First-principles data

Ti₂N (No. 136), platinum hopping between interstitial positions / r2SCAN meta-GGA / magnetic moment of Pt (at the transition state): 0.0 μB / relaxation volume (at the transition state): 16.7 Å³ / shortest Pt-Ti distance (at the transition state): 2.28 Å / shortest Pt-N distance (at the transition state): 2.62 Å
interstitially incorporated Pt in amorphous Ti₃₇Al₂₇C₃₆, relaxation started from the biggest holes in the network, averaged over sites / r2SCAN meta-GGA (remark: a learned potential made the glass) / magnetic moment of Pt (at the easiest hop's saddle): 0.0 μB / distance from Pt to its nearest atom (at the easiest hop's saddle): 2.31 Å
Ti5Si3 (P63/mcm), Pt on Ti's site, the lowest of the inequivalent sites / r2SCAN meta-GGA (remark: a lower electronic state may exist) / magnetic moment of Pt: 0.0 μB / relaxation volume: -2.9 Å³ / shortest Pt-Ti distance: 2.59 Å / shortest Pt-Si distance: 2.62 Å